We ran HSE06 + one-dimensional multiphonon theory on C on Si's site next to a vacancy of O in alpha-quartz SiO2 [P3221] (net spin 0 μB at charge 0 and 1 μB at charge -1, in a metastable form at charge -1) (remark: from an extrapolated curve; such values missed their lab check badly, and real capture can be far faster) and found that its direct multiphonon capture cross-section at 300 K (electron capture at charge 0) is 7.8e-19 cm², its direct multiphonon capture cross-section at 150 K (electron capture at charge 0) is 6.1e-22 cm², its direct multiphonon capture cross-section at 450 K (electron capture at charge 0) is 1.4e-17 cm², its direct multiphonon capture coefficient at 300 K (electron capture at charge 0) is 1.3e-11 cm³/s and its activation energy of the capture cross-section near 300 K (electron capture at charge 0) is 0.21 eV.

When Al-site Pt in alpha-Al2O3 (spin magnetic moments of 2 and 1 μB in charge states -1 and -2, respectively) is calculated with HSE06 + one-dimensional multiphonon theory (remark: one charge is never the lowest (negative U); from an extrapolated curve; other routes probably dominate; such values missed their lab check badly, and real capture can be far faster), the direct multiphonon capture cross-section at 300 K (electron capture at charge -1) is 7.2e-18 cm², the direct multiphonon capture cross-section at 150 K (electron capture at charge -1) is 1.9e-18 cm², the direct multiphonon capture cross-section at 450 K (electron capture at charge -1) is 1.3e-17 cm², the direct multiphonon capture coefficient at 300 K (electron capture at charge -1) is 1.4e-10 cm³/s and the activation energy of the capture cross-section near 300 K (electron capture at charge -1) is 0.04 eV.

We ran DD-r²SCAN + one-dimensional multiphonon theory with HSE06 coupling on a Ga-on-As antisite defect in GaAs (spin magnetic moments of 0 and 1 μB in charge states 0 and -1, respectively) (remark: the spin is unsure; such values missed their lab check badly, and real capture can be far faster) and found that its direct multiphonon capture cross-section at 300 K (electron capture at charge 0) is 4.7e-19 cm².

When O-site N in c-In2O3 (spin magnetic moments of 1 and 0 μB in charge states +2 and +1, respectively) is calculated with HISS + one-dimensional multiphonon theory with HSE06 coupling (remark: one charge is never the lowest (negative U); the host also self-traps holes; from an extrapolated curve; the repulsion is overstated; depends on where the coupling is taken; such values missed their lab check badly, and real capture can be far faster), the direct multiphonon capture cross-section at 300 K (hole capture at charge +1) is 4e-22 cm².

We ran DD-r²SCAN + one-dimensional multiphonon theory with HSE06 coupling on Fe on Ga's site next to interstitial N in wurtzite GaN [P63mc] (net spin 4 μB at charge 0 and 3 μB at charge -1) (remark: such values missed their lab check badly, and real capture can be far faster) and found that its direct multiphonon capture cross-section at 300 K (electron capture at charge 0) is 6.8e-17 cm².

We ran HISS + one-dimensional multiphonon theory with HSE06 coupling on the Sn–H complex (Sn_{Hf}–H_{i}) in monoclinic HfO2 (spin magnetic moments of 1 and 0 μB in charge states -2 and -3, respectively) (remark: one charge is never the lowest (negative U); the pair isn't bound at some charges; such values missed their lab check badly, and real capture can be far faster) and found that its direct multiphonon capture cross-section at 300 K (electron capture at charge -2) is 1.8e-18 cm².

We ran HISS + one-dimensional multiphonon theory with HSE06 coupling on Au on Si's site next to Bi on Si's site in diamond cubic Si [Fd-3m] (net spin 3 μB at charge +1 and 2 μB at charge 0, in a metastable form at charge 0) (remark: the spin is unsure; from an extrapolated curve; such values missed their lab check badly, and real capture can be far faster) and found that its direct multiphonon capture cross-section at 300 K (hole capture at charge 0) is 4.1e-17 cm².

When Mg-site Co in MgO (spin magnetic moments of 1 and 0 μB in charge states +2 and +1, respectively) is calculated with HSE06 + one-dimensional multiphonon theory (remark: the spin is unsure; other routes probably dominate; such values missed their lab check badly, and real capture can be far faster), the direct multiphonon capture cross-section at 300 K (hole capture at charge +1) is 6.4e-24 cm², the direct multiphonon capture cross-section at 450 K (hole capture at charge +1) is 1.8e-23 cm², the direct multiphonon capture coefficient at 300 K (hole capture at charge +1) is 5e-17 cm³/s and the activation energy of the capture cross-section near 300 K (hole capture at charge +1) is 0.07 eV.

We ran r²SCAN + one-dimensional multiphonon theory with HSE06 coupling on the Zr–vacancy complex (Zr_{Ga}–V_{Ga}) in monoclinic Ga2O3 (Ga sites: CN = 4 to O, d_avg = 1.84 Å, and CN = 4 to O, d_avg = 1.84 Å, M = 2 μB (q = +2), 1 μB (q = +1)) (remark: the same atoms are lower as another defect; one charge is never the lowest (negative U); the spin is unsure; the pair isn't bound at some charges; one vibration describes it poorly; the host also self-traps holes; from an extrapolated curve; other routes probably dominate; the repulsion is overstated; such values missed their lab check badly, and real capture can be far faster) and found that its direct multiphonon capture cross-section at 300 K (hole capture at charge +1) is 6.4e-24 cm².

We ran r²SCAN + one-dimensional multiphonon theory with HSE06 coupling on Al-site vanadium in AlN (spin magnetic moments of 0 and 1 μB in charge states +2 and +1, respectively) (remark: other routes probably dominate; such values missed their lab check badly, and real capture can be far faster) and found that its direct multiphonon capture cross-section at 300 K (hole capture at charge +1) is 5e-23 cm².

When the Si–vacancy complex (Si_{Hf}–V_{O}) in HfZrO4 [Pc] (O site, 2 Hf + 1 Zr neighbours at a mean 2.11 Å, net moment 0 μB at charge 0 and 1 μB at charge -1, metastable form at charge 0) is calculated with r²SCAN + one-dimensional multiphonon theory with HSE06 coupling (remark: one vibration describes it poorly; from an extrapolated curve; near or past the s-wave limit, so it only shows fast capture; such values missed their lab check badly, and real capture can be far faster), the direct multiphonon capture cross-section at 300 K (electron capture at charge 0) is 4.6e-14 cm².

We ran HISS + one-dimensional multiphonon theory with HSE06 coupling on Cu on Zr's site in monoclinic ZrO2 [P21/c] (net spin 2 μB at charge +1 and 1 μB at charge 0) (remark: the same atoms are lower as another defect; the host also self-traps holes; near or past the s-wave limit, so it only shows fast capture; such values missed their lab check badly, and real capture can be far faster) and found that its direct multiphonon capture cross-section at 300 K (hole capture at charge 0) is 3.2e-14 cm².

We ran r²SCAN + one-dimensional multiphonon theory with HSE06 coupling on Cu on Zn's site in zinc-blende ZnS [F-43m] (net spin 1 μB at charge 0 and 0 μB at charge -1) (remark: from an extrapolated curve; other routes probably dominate; such values missed their lab check badly, and real capture can be far faster) and found that its direct multiphonon capture cross-section at 300 K (hole capture at charge -1) is 5e-18 cm².

We ran HSE06 + one-dimensional multiphonon theory on the Al–vacancy complex (Al_{Si}–V_{C}) in 4H-SiC (h site of C, k site of Si, net magnetization 0 μB in the +1 charge state and 1 μB in the 0 charge state, +1 charge state in a metastable structure) (remark: from an extrapolated curve; other routes probably dominate; such values missed their lab check badly, and real capture can be far faster) and found that its direct multiphonon capture cross-section at 300 K (electron capture at charge +1) is 2.4e-16 cm², its direct multiphonon capture cross-section at 150 K (electron capture at charge +1) is 2.9e-16 cm², its direct multiphonon capture cross-section at 450 K (electron capture at charge +1) is 3.1e-16 cm², its direct multiphonon capture coefficient at 300 K (electron capture at charge +1) is 4.8e-09 cm³/s and its activation energy of the capture cross-section near 300 K (electron capture at charge +1) is 0.01 eV.

When Sn-site Ti in rutile SnO2 (spin magnetic moments of 1 and 0 μB in charge states +1 and 0, respectively) is calculated with HSE06 + one-dimensional multiphonon theory (remark: from an extrapolated curve; such values missed their lab check badly, and real capture can be far faster), the direct multiphonon capture cross-section at 300 K (hole capture at charge 0) is 1.7e-16 cm², the direct multiphonon capture cross-section at 150 K (hole capture at charge 0) is 9.6e-18 cm², the direct multiphonon capture cross-section at 450 K (hole capture at charge 0) is 6.2e-16 cm², the direct multiphonon capture coefficient at 300 K (hole capture at charge 0) is 1.7e-09 cm³/s and the activation energy of the capture cross-section near 300 K (hole capture at charge 0) is 0.10 eV.

When Ti-site Os in tetragonal SrTiO3 (spin magnetic moments of 0 and 1 μB in charge states +4 and +3, respectively) is calculated with HSE06 + one-dimensional multiphonon theory (remark: depends on the cell's size; may include a distortion of the host itself; from an extrapolated curve; other routes probably dominate; such values missed their lab check badly, and real capture can be far faster), the direct multiphonon capture cross-section at 300 K (electron capture at charge +4) is 3.5e-24 cm², the direct multiphonon capture cross-section at 150 K (electron capture at charge +4) is 1e-24 cm², the direct multiphonon capture cross-section at 450 K (electron capture at charge +4) is 2.3e-23 cm², the direct multiphonon capture coefficient at 300 K (electron capture at charge +4) is 4.1e-17 cm³/s and the activation energy of the capture cross-section near 300 K (electron capture at charge +4) is 0.09 eV.

We ran HISS + one-dimensional multiphonon theory with HSE06 coupling on B-site vanadium in BN [F-43m] (spin magnetic moments of 2 and 3 μB in charge states 0 and -1, respectively) (remark: from an extrapolated curve; such values missed their lab check badly, and real capture can be far faster) and found that its direct multiphonon capture cross-section at 300 K (electron capture at charge 0) is 3.3e-14 cm².

When the Ga–Zn complex (Ga_{Zn}–Zn_{Ga}) in InGaZnO4 [P2/m] (ordered cation arrangement, net magnetization 1 μB (q = +1), 0 μB (q = 0), local-minimum rather than ground-state structure for q = +1) is calculated with HSE06 + one-dimensional multiphonon theory (remark: from an extrapolated curve; such values missed their lab check badly, and real capture can be far faster), the direct multiphonon capture cross-section at 300 K (hole capture at charge 0) is 1.7e-16 cm², the direct multiphonon capture cross-section at 150 K (hole capture at charge 0) is 2.8e-17 cm², the direct multiphonon capture cross-section at 450 K (hole capture at charge 0) is 4e-16 cm², the direct multiphonon capture coefficient at 300 K (hole capture at charge 0) is 1.4e-09 cm³/s and the activation energy of the capture cross-section near 300 K (hole capture at charge 0) is 0.06 eV.

We ran r²SCAN + one-dimensional multiphonon theory with HSE06 coupling on Ti-site vanadium in anatase (TiO2) (spin magnetic moments of 1 and 0 μB in charge states +2 and +1, respectively) (remark: the same atoms are lower as another defect; one charge would lose its carrier to a band; other routes probably dominate; such values missed their lab check badly, and real capture can be far faster) and found that its direct multiphonon capture cross-section at 300 K (electron capture at charge +2) is 1.1e-18 cm².

We ran r²SCAN + one-dimensional multiphonon theory with HSE06 coupling on Y-site Mn in cubic Y2O3 [Ia-3] (Y site with O coordination number 6 and average bond distance 2.28 Å, supercell moment 4 μB for charge 0, 5 μB for charge -1) (remark: the carrier changes its orbital on the way; other routes probably dominate; depends on where the coupling is taken; such values missed their lab check badly, and real capture can be far faster) and found that its direct multiphonon capture cross-section at 300 K (electron capture at charge 0) is 1.3e-19 cm².

We ran HISS + one-dimensional multiphonon theory with HSE06 coupling on Ru on Zn's site in wurtzite ZnO [P63mc] (net spin 1 μB at charge +3 and 0 μB at charge +2) (remark: the repulsion is overstated; such values missed their lab check badly, and real capture can be far faster) and found that its direct multiphonon capture cross-section at 300 K (hole capture at charge +2) is 2.6e-22 cm².

We ran DD-r²SCAN + one-dimensional multiphonon theory with HSE06 coupling on Li on Be's site in wurtzite BeO [P63mc] (net spin 2 μB at charge +1 and 1 μB at charge 0) (remark: from an extrapolated curve; such values missed their lab check badly, and real capture can be far faster) and found that its direct multiphonon capture cross-section at 300 K (hole capture at charge 0) is 1e-15 cm².